DFT results

Q: What does r²SCAN+rVV10 give for the reaction Cl* + H* → HCl(g) (recombinative desorption) at neighbouring atoms of two dimers in one row (Si-Cl and Si-H) on otherwise H-passivated Ge(001)-2×1 surface with Si as the topmost atomic layer (2.56 nm² slab cell) (remark: a state with two lone dangling bonds may have a lower, spin-polarized form)?
A: The ZPE(separated products) − ZPE(initial state) is -0.07 eV.

Q: What does r²SCAN+rVV10 give for the reaction Ga(C2H5)3(g) → Ga(C2H5)2* + C2H5* (dissociative adsorption) at the two atoms of one dimer (bare Si and bare Si) on otherwise Cl-covered Si(001)-2×1 (2.36 nm² cell)?
A: The zero-point vibrational energy (ZPVE) correction to the reaction energy of the product relative to the separated reactants is 0.08 eV.